Calculated properties

Task: estimate the DFT (PBEsol) result for TaVO₄ in Cmmm, No. 65 (remark: not the ground state).
Answer: mass per unit volume 7.590 g/cm^3, mean distance to the closest neighbouring atom 1.980 Å, lattice parameter a 6.510 Å, b lattice parameter 6.604 Å, cell length c 3.012 Å and Ta-site bond length averaged over the 6 nearest neighbours 1.986 Å

Task: estimate the PBE+D4 result for In5P4As in I-4m2.
Answer: volume per atom 26.4 Å3/atom

Task: estimate the SevenNet-l3i5+D3(BJ) (machine-learned potential) result for NaBa₂Ta₃O₁₀ in P4/mmm, No. 123.
Answer: lowest zone-centre optic mode frequency (negative when imaginary) -95.45 cm-1

Q: What does DFT (PBE) give for EuZn2CSe in P3m1 (-3% biaxial strain in the (0001) plane, other dimensions held)?
A: The maximum local spin moment is 6.558 Bohr magnetons, the strain energy E_s is 18.63 meV atom⁻¹ and the average in-plane stress (tensile positive) is -5.755 GPa.